{"formula": "Ca3GeN", "sg": "Pm-3m", "xc": "r2SCAN", "strongest Raman line efficiency [×10⁻⁹ per cm per sr]": 0, "total Raman efficiency [×10⁻⁹ per cm per sr]": 0}
{"formula": "Cd1 Cu2 S3 Si1 Te1", "sg": "Cm", "case": "hole-type charge carriers", "xc": "r²SCAN+SOC", "remark": "The undoped crystal's own electrons and holes change the coefficient by 10 μV/K or more up to 10¹⁸ per cm³ at 900 K, and the second set's often at heavier doping and lower temperature too. Those values hang on the gap, and on giving electrons and holes the same relaxation time. r2SCAN usually makes a gap too narrow. HSE06 gives these bands a gap of 1.70 eV", "Seebeck coefficient at 300 K (doping 1e+18 per cm³) [μV/K]": 611, "Seebeck coefficient at 300 K (doping 1e+19 per cm³) [μV/K]": 414, "Seebeck coefficient at 300 K (doping 1e+20 per cm³) [μV/K]": 224, "Seebeck coefficient at 300 K (doping 1e+21 per cm³) [μV/K]": 77}